DFT results

monoclinic Cu2SiS3 [Cc] ([100]–[010] shear strain: +3.6%) was studied in PET-OMat-S (machine-learned potential), where its strain energy equals 2.749 meV/atom and its shearing stress equals 1.369 GPa.